First-principles data

compound	symmetry	system	method	remark	ΔE_sub [eV]
ZnAg₂GeTe₄	I4̄2m	substitutional bismuth impurity at the tellurium site, 1 in 16	optPBE-vdW	doubtful: it includes the strain energy of another functional's geometry	0.9
Al₃GaN₄	P4̄m2	substitutional mercury impurity at the aluminum site (site 2 of 2), 1 in 24	DFT-HSE06	doubtful: it includes the strain energy of another functional's geometry	7.7